PBE gives Hg2SbCl (space group R3m) a mean atomic volume of 36 A^3/atom.